Calculated properties

MoPtO4 [P2/c]
functional: DFT-LDA
density of states within about 0.4 eV of the Fermi level: 0.406 states/eV per atom

YGe2 [Cmcm]
functional: MACE-MPA-0 (machine-learned potential)
formation energy: -0.64 eV per atom